First-principles data

rVV10 predicts that Cd2TeSe in P4mm has an electronic DOS in a window of about ±0.4 eV centered on the Fermi energy of 0.204 states/eV per atom. PBEsol predicts that spinel iron thioindate has an electronic DOS in a window of about ±0.4 eV centered on the Fermi energy of 0.380 states/eV per atom, a spin polarization near the Fermi level of -91.38 %, a modulus of rigidity (Hill average) of 32.77 GPa, a Young's modulus E in the Hill approximation of 86.49 GPa, an elastic stiffness coefficient c11 of 113.5 GPa and an elastic stiffness coefficient c12 of 63.04 GPa. SCAN predicts that Mo3Si5C8 in P3m1 (+2% biaxial strain in the (10-10) plane) has an electronic DOS in a window of about ±0.4 eV centered on the Fermi energy of 0.375 states/eV per atom. r2SCAN gives WVSi4 in I41/amd an electronic DOS in a window of about ±0.4 eV centered on the Fermi energy of 0.309 states/eV per atom. PBEsol predicts that Ta3Al3C5 in P63/mmc (on the lattice of Zr3Al3C5) has an electronic DOS in a window of about ±0.4 eV centered on the Fermi energy of 0.299 states/eV per atom. revPBE predicts that CrSb (chromium antimonide) in P63/mmc (started as wurtzite) has an electronic DOS in a window of about ±0.4 eV centered on the Fermi energy of 0.505 states/eV per atom, a spin polarization near the Fermi level of 74.14 % and a maximum local spin moment of 3.152 Bohr magnetons. In experiments on CrSb (hexagonal, P63/mmc), the ordered moment is 2.7 μB (for Cr, neutron diffraction). LDA gives NbSi7C8 in P3m1 an electronic DOS in a window of about ±0.4 eV centered on the Fermi energy of 0.132 states/eV per atom. PBEsol gives RuCo2PdSi8 in Pmmm an electronic DOS in a window of about ±0.4 eV centered on the Fermi energy of 0.323 states/eV per atom. LDA predicts that Co2SSe in C222 (on the lattice of Fe2SSe) has an electronic DOS in a window of about ±0.4 eV centered on the Fermi energy of 1.198 states/eV per atom and a maximum local spin moment of 1.041 Bohr magnetons. PBE gives Ag2W3O9 in P-3m1 an electronic DOS in a window of about ±0.4 eV centered on the Fermi energy of 0.180 states/eV per atom. SCAN predicts that HfSn3Se8 in Cmmm (at 1.5 GPa) has an electronic DOS in a window of about ±0.4 eV centered on the Fermi energy of 0.307 states/eV per atom. PBE gives MgCdC12 in P6/mmm (remark: doubtful) an electronic DOS in a window of about ±0.4 eV centered on the Fermi energy of 0.142 states/eV per atom.